Calculated properties

According to PBE0-D3(BJ), the gas-phase reaction Zn(EtCp)2 → Zn(EtCp) + EtCp has a shortest Zn-C distance to the leaving ligand in the reactant of 1.977 Å, a longest Zn-C distance to the leaving ligand in the reactant of 3.390 Å, a total Wiberg-Mayer bond order to the leaving ligand of 0.67, a relaxed force constant of the bond that breaks of 185 N/m, a Bader charge on the leaving ligand in the reactant of -0.45 e and an electronic dissociation energy to unrelaxed fragments of 299 kJ/mol.